Formula & Symmetry & Theory & Result \\
\hline
tetragonal CmIn & P4/mmm, #123 & r²SCAN & sizes of spin moments (with spin-orbit coupling, Cm) 7.06 μB \\
Ag3OsBr9 & Cc & r²SCAN+rVV10 & sizes of spin moments (with spin-orbit coupling, Os) 1.06 μB \\
monoclinic Ce2 Cs2 Hf1 S6 & C2/m, #12 & r²SCAN+rVV10 & sizes of spin moments (with spin-orbit coupling, Ce) 0.96 μB; net spin moment (with spin-orbit coupling) 1.98 μB per formula unit \\
Li4NpTa3N8 & R-3m & r²SCAN & sizes of spin moments (with spin-orbit coupling, Np) 1.51 μB; net spin moment (with spin-orbit coupling) 1.87 μB per formula unit \\